Simulation summary

Ge2O8PbSi (C2, #5) (+1% strain along [100], no Poisson relaxation) was studied in optB88-vdW, where its calculated direct gap Eg,dir equals 1.627 eV.